Q: What does HSE06+D3(BJ) give for an O dangling bond (backed by three Hf) with Cl in place of the O near the interface of amorphous HfO2 on monolayer WS2 (1.5 Å into the amorphous HfO2 from interface 2) (remark: one site in one model; not checked against measurements)?
A: The passivation reaction energy (negative if exothermic) exchanging atoms with Cl2 molecules and O2 molecules (Fermi level at mid-gap of monolayer WS2) is -0.11 eV.